[optB88-vdW] HfTiN in #65, neutral vacancy on the N sublattice (V(N)) (next to 4 Hf and 2 Ti), 24 atoms per supercell: density of electronic states g(E) within roughly 0.4 eV on either side of the Fermi level = 0.578 states/eV per atom
[r2SCAN meta-GGA] SnSi2Ge3 in #156, neutral Si-on-Ge antisite (Si(Ge)) (next to 4 Si), 24 atoms per supercell: density of electronic states g(E) within roughly 0.4 eV on either side of the Fermi level = 0.058 states/eV per atom
[GGA-PBE] RuIr3O8 in Cmmm, neutral O vacancy (site 2 of 3), 24-atom cell: density of electronic states g(E) within roughly 0.4 eV on either side of the Fermi level = 0.497 states/eV per atom
[GGA-PBE] Ta2W in #123, vanadium substitutional on Ta (next to 8 Ta), sublattice concentration 1/16: density of electronic states g(E) within roughly 0.4 eV on either side of the Fermi level = 0.947 states/eV per atom
[r2SCAN meta-GGA] Ca3VCAs2 in #187, neutral vacancy on the vanadium sublattice (v(V)), 28 atoms per supercell: density of electronic states g(E) within roughly 0.4 eV on either side of the Fermi level = 0.514 states/eV per atom, spin polarisation near the Fermi level = 17.85 %, total spin moment ms of the cell = 5.184 Bohr magnetons, highest spin magnetic moment among all atomic sites = 1.109 Bohr magnetons
[GGA-PBE] Ga6PNAs3Sb in #1, Ge substitutional on As (Ge(As)) (site 3 of 3), sublattice concentration 1/12: density of electronic states g(E) within roughly 0.4 eV on either side of the Fermi level = 0.106 states/eV per atom
[r2SCAN meta-GGA] ThGa2 in #191, Ta substitutional on Th (Ta(Th)), sublattice concentration 1/8 (remark: doubtful): density of electronic states g(E) within roughly 0.4 eV on either side of the Fermi level = 0.362 states/eV per atom
[GGA-PBEsol] Sn2PbSi in #25, In substitutional on Sn (In(Sn)) (next to 2 Pb and 2 Sn), 25% In-doped: density of electronic states g(E) within roughly 0.4 eV on either side of the Fermi level = 0.266 states/eV per atom
[GGA-PBEsol] HfZr in #187: density of electronic states g(E) within roughly 0.4 eV on either side of the Fermi level = 0.981 states/eV per atom
[GGA-PBEsol] Pd3Cu in #139, neutral vacancy on the Pd sublattice (V(Pd)) (site 2 of 2), 32 atoms per supercell (remark: doubtful): density of electronic states g(E) within roughly 0.4 eV on either side of the Fermi level = 1.030 states/eV per atom
[r2SCAN meta-GGA] HfTi3Si3Ge in #6, Ta substitutional on Ti (Ta(Ti)) (site 3 of 3), sublattice concentration 1/12: density of electronic states g(E) within roughly 0.4 eV on either side of the Fermi level = 0.353 states/eV per atom
[GGA-PBE] tantalum diselenide (TaSe2) in #194, neutral vacancy on the Ta sublattice (V(Ta)), 24 atoms per supercell: density of electronic states g(E) within roughly 0.4 eV on either side of the Fermi level = 0.571 states/eV per atom
[GGA-PBE] Ta2Nb3N5 in #187, neutral vacancy on the Nb sublattice (V(Nb)) (site 2 of 2), 40 atoms per supercell: density of electronic states g(E) within roughly 0.4 eV on either side of the Fermi level = 0.228 states/eV per atom
[r2SCAN+D3(BJ)-ATM+SOC] TiP-type HfP in P63/mmc, neutral Hf vacancy, 32-atom cell: density of electronic states g(E) within roughly 0.4 eV on either side of the Fermi level = 0.308 states/eV per atom
[optB88-vdW] HfZrMo4 in #216, Sc substitutional on Zr (Sc(Zr)), sublattice concentration 1/4: density of electronic states g(E) within roughly 0.4 eV on either side of the Fermi level = 0.640 states/eV per atom
[r2SCAN meta-GGA] HfWO4 in #7, Cl substitutional on O (Cl(O)) (site 4 of 4), sublattice concentration 1/16: density of electronic states g(E) within roughly 0.4 eV on either side of the Fermi level = 0.311 states/eV per atom